Simulation summary

Within DFT (r2SCAN), tetragonal SrZn6Si2 (#123) is found to have a ⟨V_Bader⟩(Sr) of 17.7 Å^3, a ⟨V_Bader⟩(Zn) of 15.2 Å^3 and a ⟨V_Bader⟩(Si) of 21.5 Å^3. L21 CuAuZn2 was studied in DFT (r2SCAN), where its ⟨V_Bader⟩(Cu) equals 12.9 Å^3, its ⟨V_Bader⟩(Au) equals 20.2 Å^3 and its ⟨V_Bader⟩(Zn) equals 11.7 Å^3. Within DFT (r2SCAN), orthorhombic Y2GeSi (#26) is found to have a ⟨V_Bader⟩(Y) of 17.0 Å^3, a ⟨V_Bader⟩(Ge) of 27.6 Å^3 and a ⟨V_Bader⟩(Si) of 27.1 Å^3. Within DFT (r2SCAN), tetragonal Zr3Cu (#123) is found to have a ⟨V_Bader⟩(Zr) of 20.4 Å^3 and a ⟨V_Bader⟩(Cu) of 19.7 Å^3. Within DFT (r2SCAN), monoclinic NiRhAs6 (#12) is found to have a ⟨V_Bader⟩(Ni) of 12.1 Å^3, a ⟨V_Bader⟩(Rh) of 17.1 Å^3 and a ⟨V_Bader⟩(As) of 19.9 Å^3. Within r2SCAN+rVV10, LaAgBr4 (C2/m) is found to have a ⟨V_Bader⟩(Ag) of 20.7 Å^3, a ⟨V_Bader⟩(La) of 21.5 Å^3 and a ⟨V_Bader⟩(Br) of 37.4 Å^3. monoclinic V2O5 (#12) was studied in DFT (r2SCAN), where its ⟨V_Bader⟩(V) equals 6.9 Å^3 and its ⟨V_Bader⟩(O) equals 14.7 Å^3. LaPd4Pt2 (I4/mmm) was studied in DFT (r2SCAN), where its ⟨V_Bader⟩(La) equals 19.1 Å^3, its ⟨V_Bader⟩(Pd) equals 16.8 Å^3 and its ⟨V_Bader⟩(Pt) equals 18.2 Å^3. trigonal Sn2PoS6 (#162) was studied in r2SCAN+rVV10, where its ⟨V_Bader⟩(Sn) equals 14.7 Å^3, its ⟨V_Bader⟩(Po) equals 20.8 Å^3 and its ⟨V_Bader⟩(S) equals 28.3 Å^3. Within r2SCAN+rVV10, YZnInSe3 (Pnma) is found to have a ⟨V_Bader⟩(Y) of 14.9 Å^3, a ⟨V_Bader⟩(Zn) of 13.8 Å^3, a ⟨V_Bader⟩(In) of 28.3 Å^3 and a ⟨V_Bader⟩(Se) of 33.3 Å^3. Within DFT (r2SCAN), tetragonal Y2Pt4ZnGe3 (#115) is found to have a ⟨V_Bader⟩(Y) of 15.5 Å^3, a ⟨V_Bader⟩(Pt) of 23.1 Å^3, a ⟨V_Bader⟩(Zn) of 12.8 Å^3 and a ⟨V_Bader⟩(Ge) of 15.4 Å^3. Within DFT (r2SCAN), orthorhombic Na2LiGaP2 (#64) is found to have a ⟨V_Bader⟩(Na) of 10.0 Å^3, a ⟨V_Bader⟩(Li) of 3.4 Å^3, a ⟨V_Bader⟩(Ga) of 15.1 Å^3 and a ⟨V_Bader⟩(P) of 37.3 Å^3. Within r2SCAN+U, Mg2WMoO6 (P21/c) is found to have a ⟨V_Bader⟩(Mg) of 5.0 Å^3, a ⟨V_Bader⟩(W) of 9.6 Å^3, a ⟨V_Bader⟩(Mo) of 12.3 Å^3 and a ⟨V_Bader⟩(O) of 12.7 Å^3. Within DFT (r2SCAN), tetragonal Ag6Se2S (#136) is found to have a ⟨V_Bader⟩(Ag) of 22.2 Å^3, a ⟨V_Bader⟩(Se) of 28.5 Å^3 and a ⟨V_Bader⟩(S) of 19.6 Å^3. trigonal Sr6Pt2Ag (#162) was studied in DFT (r2SCAN), where its ⟨V_Bader⟩(Sr) equals 30.4 Å^3, its ⟨V_Bader⟩(Pt) equals 53.0 Å^3 and its ⟨V_Bader⟩(Ag) equals 70.0 Å^3. Within DFT (r2SCAN), monoclinic Li5Mg7 (#12) is found to have a ⟨V_Bader⟩(Li) of 4.2 Å^3 and a ⟨V_Bader⟩(Mg) of 32.8 Å^3. Within DFT (r2SCAN), Ca2NiPd3 (R-3m) is found to have a ⟨V_Bader⟩(Ca) of 13.2 Å^3, a ⟨V_Bader⟩(Ni) of 16.1 Å^3 and a ⟨V_Bader⟩(Pd) of 21.5 Å^3. Sr3TiNb2O9 (P-3m1) was studied in r2SCAN+U, where its ⟨V_Bader⟩(Sr) equals 16.2 Å^3, its ⟨V_Bader⟩(Ti) equals 7.1 Å^3, its ⟨V_Bader⟩(Nb) equals 9.4 Å^3 and its ⟨V_Bader⟩(O) equals 13.0 Å^3. tetragonal Bi3InTe4 (#139) was studied in r2SCAN+rVV10, where its ⟨V_Bader⟩(Bi) equals 29.9 Å^3, its ⟨V_Bader⟩(In) equals 25.6 Å^3 and its ⟨V_Bader⟩(Te) equals 36.8 Å^3. Within DFT (r2SCAN), triclinic Mg4Ga2Sn3 (#2) is found to have a ⟨V_Bader⟩(Mg) of 7.4 Å^3, a ⟨V_Bader⟩(Ga) of 29.6 Å^3 and a ⟨V_Bader⟩(Sn) of 38.5 Å^3. Within DFT (r2SCAN), LiCaOCl (P63mc) is found to have a ⟨V_Bader⟩(Li) of 3.4 Å^3, a ⟨V_Bader⟩(Ca) of 13.1 Å^3, a ⟨V_Bader⟩(O) of 20.7 Å^3 and a ⟨V_Bader⟩(Cl) of 31.4 Å^3. Within DFT (r2SCAN), monoclinic La3Pd3Ga (#12) is found to have a ⟨V_Bader⟩(La) of 23.8 Å^3, a ⟨V_Bader⟩(Pd) of 26.8 Å^3 and a ⟨V_Bader⟩(Ga) of 18.8 Å^3. triclinic C15H9F5N2O2SSe (#2) was studied in r2SCAN+rVV10, where its ⟨V_Bader⟩(F) equals 14.2 Å^3. tetragonal Ti2IrPd (#123) was studied in DFT (r2SCAN), where its ⟨V_Bader⟩(Ti) equals 9.8 Å^3, its ⟨V_Bader⟩(Ir) equals 20.9 Å^3 and its ⟨V_Bader⟩(Pd) equals 20.2 Å^3. monoclinic Sm2Cr2C3 (#12) was studied in DFT (r2SCAN), where its ⟨V_Bader⟩(Sm) equals 17.9 Å^3, its ⟨V_Bader⟩(Cr) equals 10.7 Å^3 and its ⟨V_Bader⟩(C) equals 13.9 Å^3. Within DFT (r2SCAN), monoclinic Y6Cu2N (#14) is found to have a ⟨V_Bader⟩(Y) of 19.9 Å^3, a ⟨V_Bader⟩(Cu) of 36.1 Å^3 and a ⟨V_Bader⟩(N) of 16.2 Å^3. monoclinic MnPd4Al (#12) was studied in DFT (r2SCAN), where its ⟨V_Bader⟩(Mn) equals 10.6 Å^3, its ⟨V_Bader⟩(Pd) equals 17.8 Å^3 and its ⟨V_Bader⟩(Al) equals 5.8 Å^3. Within DFT (r2SCAN), orthorhombic SrRhCu (#74) is found to have a ⟨V_Bader⟩(Sr) of 17.0 Å^3, a ⟨V_Bader⟩(Rh) of 22.0 Å^3 and a ⟨V_Bader⟩(Cu) of 16.4 Å^3. Within DFT (r2SCAN), tetragonal V6Ga2C (#139) is found to have a ⟨V_Bader⟩(V) of 11.5 Å^3, a ⟨V_Bader⟩(Ga) of 17.5 Å^3 and a ⟨V_Bader⟩(C) of 11.1 Å^3. cubic MgIrCuSn (#216) was studied in DFT (r2SCAN), where its ⟨V_Bader⟩(Mg) equals 5.3 Å^3, its ⟨V_Bader⟩(Ir) equals 25.7 Å^3, its ⟨V_Bader⟩(Cu) equals 14.6 Å^3 and its ⟨V_Bader⟩(Sn) equals 17.8 Å^3. monoclinic Ga2SeS2 (#9) was studied in DFT (r2SCAN), where its ⟨V_Bader⟩(Ga) equals 13.3 Å^3, its ⟨V_Bader⟩(Se) equals 31.4 Å^3 and its ⟨V_Bader⟩(S) equals 29.3 Å^3. orthorhombic NbNiCu (#71) was studied in DFT (r2SCAN), where its ⟨V_Bader⟩(Nb) equals 13.6 Å^3, its ⟨V_Bader⟩(Ni) equals 13.1 Å^3 and its ⟨V_Bader⟩(Cu) equals 12.7 Å^3.